- rhombohedral Bi2Te3, Ge_Bi defect, 1 in 14: HSE06+D3(BJ) calculated widest gap near the Fermi level 0.777 eV, calculated gap between filled and empty levels 0.000 eV; vs lab value: undoped Bi2Te3 (tetradymite-type, R-3m): band gap 0.13 eV (300 K)